Computed values

Ir2GeSi [Pmc2_1] by r2SCAN meta-GGA -> mass density 13.48 g/cm^3, energy relative to competing phases 44 meV per atom, cohesive energy 6.21 eV atom⁻¹, electronic density of states at the Fermi level N(EF) 0.50 per eV per atom